Simulation summary

r2SCAN+U run on copper iron niobium oxide CuFeNbO6 [P21] finished: volume = 11.5 Å³ per atom
r2SCAN+U run on manganese niobium oxide MnNbO4 [I41md] finished: lead of parallel spins over the best other order = -15 meV per magnetic atom
r2SCAN+U run on Mn2Si3O8 [P-4] finished: shear modulus = 31 GPa, Young's modulus = 79 GPa
r2SCAN+U run on Mg3V7Si5O20 [C2/m] finished: energy above competing phases = 22 meV/atom
DFT (r2SCAN) run on erbium manganese rhodium boride Er2Mn3Rh4B6 [R-3m] finished: bulk modulus = 162 GPa
DFT (r2SCAN) run on CuMgGe3N5 [Cc] finished: density = 5.49 g/cm³, energy above competing phases = 70 meV/atom, cohesive energy = 4.42 eV/atom
r2SCAN+rVV10 run on yttrium iridium selenide Y2IrSe5 [Cm], nonmagnetic calculation finished: volume = 25.3 Å³ per atom
DFT (r2SCAN) run on potassium manganese copper arsenide KMn3CuAs3 [P4/nmm] finished: bulk modulus = 36 GPa
an optimally tuned hybrid (PBE-based) run on rubidium aluminum silicide Rb4Al4Si19 [R3c] finished: tuned share of exact exchange at short range = 15.6 %, spread of the Wannier function that it's tuned on = 2.59 Å²
r2SCAN+rVV10 run on CuAsSe2 [P3m1] finished: energy of formation = -0.10 eV per atom [experiment: CuAsSe2 (phase not stated): formation enthalpy -0.191 eV/atom (298 K, EMF)]
r2SCAN+rVV10 run on VSbF8 [P21] finished: energy of formation = -2.81 eV per atom
DFT (r2SCAN) run on ZrNiAsH (10-11) [P-6m2], nonmagnetic calculation finished: surface energy = 1.02 J/m²
r2SCAN+U run on bismuth uranium oxide Bi2UO6 [P-3m1] finished: energy of formation = -2.21 eV per atom
DFT (r2SCAN) run on intermetallic Cs3Ag2AuBi2 [C2/m] finished: energy of formation = -0.40 eV per atom
r2SCAN+U run on CoWO3(CO3) [P21/c] finished: energy of formation = -1.78 eV per atom
r2SCAN+rVV10 run on Pd2O(SO4) [I41/a] finished: net moment = 0.00 μB per atom